DFT results

Crystal & Space group & Case & Theory & Work function [eV] \\
\hline
Ca7Ba2 & P-31m, no. 162 & (10-11)-oriented surface, 10.1 Å thick & DFT-LDA & 2.6 \\
Zn4TiZr5 & P4/mmm, no. 123 & (110)-oriented surface, 9.2 Å thick & GGA-PBEsol & 4.1 \\